Simulation summary

HSE06 hybrid DFT predicts that a chromium dopant on a hafnium site in monoclinic HfO2 (charge +2, spin 1, about C1 symmetry, nucleus: Hf with 7 O at 2.01 to 2.29 Å, 3.93 Å from the atom with the most spin) (remark: a lower, rearranged state exists) has a N↑ − N↓ in the atom's Voronoi cell of -0.011 electrons, a p-projected spin magnetization within the atom's PAW sphere of -0.001 electrons and a d-projected spin magnetization within the atom's PAW sphere of -0.011 electrons.
RPBE on r2SCAN geometries gives the recoil ejection of Cl from the surface of initially bare W(110), then modified (added Cl: 1.2 per nm²) (kick along the outward normal to the Cl atom, which has 3 Cl-W bonds to the surface and is outermost, 0.85 nm² cell at 0 K) (remark: the same calculation in r2SCAN missed its lab check on differences between elements' cohesive energies) an unrelaxed removal energy of neutral Cl (all atoms fixed) of 3.73 eV.
r2SCAN + one-dimensional multiphonon theory with HSE06 coupling gives Pt on Si's site in zinc-blende SiGe (F-43m) (an ordered alloy, net spin 2 μB at charge 0 and 1 μB at charge -1) (remark: the same atoms are lower as another defect; the spin is unsure; a lower electronic state was found; the carrier changes its orbital on the way; from an extrapolated curve; such values missed their lab check badly, and real capture can be far faster) an electron capture cross section by direct multiphonon emission at 300 K for the defect in charge state 0 of 5.5e-16 cm².
HSE06 hybrid DFT predicts that the (331)[1-10] symmetric tilt grain boundary in rutile SnO2 (remark: not checked against measurements; a lower structure may exist) has a grain boundary energy of 1.804 J/m^2.
transition-state theory on ωB97M-V//r2SCAN+rVV10 gives the reaction [C5H7O2]* + Ru(chd)(CO)3 → [C5H7O2]Ru(chd)(CO)2* + CO (Ru(chd)(CO)3 = tricarbonyl(1,3-cyclohexadiene)ruthenium) at a full inhibitor layer of acetylacetone (enol) (bound by Hacac + NH2* → C5H7O2* + NH3; 3.4 per nm²), less one molecule per cell, on a-Si3N4 slab terminated by NH2 (4.3 nm⁻²) and NH (4.3 nm⁻²) (lateral cell area 1.16 nm², under 10 Pa of gas) (remark: not checked against measurements; a lower path may exist; from a constrained structure, not a true saddle; its edge-sharing tetrahedra may be unusually reactive; one patch of a glass that a learned potential made; the slab has a lower form; with estimated vibrations) an E_a(from adsorbed state, 250 °C) in the Arrhenius rate law of 1.90 eV, a log10[k(250 °C)/s⁻¹] for the adsorbed precursor state reacting of -4.8, a base-10 logarithm of the reverse rate coefficient in s⁻¹ at 250 °C of 7.0 and a log10 of the reactive uptake coefficient at 250 °C of -15.6.
HISS gives fluorine substituting for oxygen in amorphous InGaZnO4 with a low density of 5.53 g/cm³ (mean across sites, E_F at CBM, reservoirs ½F2 and ½O2) (remark: a learned potential made the glass; not checked against measurements; some of its traps are shallow in r2SCAN, and may ionise in a larger cell) an E^f (q = -1) of -0.03 eV.
r2SCAN+rVV10 predicts that a tetragonal KNbO3(001) film (space group P4mm) between two short-circuited NiO2-terminated LaNiO3(001) electrodes (17 cation planes thick, ending in KO, cubic perovskite LaNiO3 strained to fit the film, abrupt single-domain model, at the interface that the polarization points toward) (remark: not checked against measurements) has a density of atomic contacts across the interface between film-side O and electrode-side Ni of 6.3 per nm², a minimum O(film)–Ni(electrode) interatomic distance d_min of 1.85 angstrom, an average O(film)–Ni(electrode) contact distance of 1.85 angstrom, a density of atomic contacts across the interface between film-side K and electrode-side O of 25.4 per nm², a minimum K(film)–O(electrode) interatomic distance d_min of 2.81 angstrom and an average K(film)–O(electrode) contact distance of 2.81 angstrom.
HSE06 hybrid DFT gives a niobium dopant on a molybdenum site in 3R-MoS2 (remark: this method missed its lab check) a maximum stable charge state of 0.00 e and a minimum stable charge q_min of -1 e.